CaAg4P2 (calcium silver phosphide) (No. 65), under biaxial strain of +1.6% in the (001) plane; DFT-r2SCAN; longest center-to-vertex distance in the Ag coordination polyhedron: 2.929 Å; out-of-plane strain normal to (001): -1.701 %